a free-standing (110) film of 6 cation layers cut from tetragonal (P42/nmc) HfO2, indexed on a 3.6 × 3.6 × 5.2 Å cell, with 1 HF taken up on each face per 26 Å² cell by r2SCAN on r2SCAN+rVV10 geometries (remark: not checked against measurements; it may have no barrier to the lower form; the bare film was held to its symmetry; only metastable) → mean HF uptake energy per molecule, relative to the adsorbate-free film (negative if downhill) -2.436 eV
a free-standing (011) film of 8 cation layers cut from polar orthorhombic (Pca21) ZrO2, polar axis c, with 4 H2O taken up on each face per 38 Å² cell by r2SCAN on r2SCAN+rVV10 geometries (remark: the same calculation in r2SCAN+rVV10 missed its lab check; includes the effect of the field from its faces' net charge; rough, as the bare film leaves this phase) → mean H$_{2}$O uptake energy per molecule, relative to the adsorbate-free film (negative if downhill) -0.967 eV